## NaMgPS4 (space group I-4)
AFQMC on cohesion (with the RPA's size correction) results
AFQMC atomization energy per atom: 3.57 eV/atom
correlation share of E_coh: 40 %

## BaSe2S (space group P-421m)
AFQMC on cohesion (with the RPA's size correction) results
AFQMC atomization energy per atom: 3.77 eV/atom
correlation share of E_coh: 46 %

## LiScRhSb (space group F-43m)
AFQMC on cohesion (with the RPA's size correction) results
AFQMC atomization energy per atom: 4.51 eV/atom
correlation share of E_coh: 70 %

## K3AlF6 (space group Fm-3m)
AFQMC on cohesion (with the RPA's size correction) results
AFQMC atomization energy per atom: 4.58 eV/atom
correlation share of E_coh: 26 %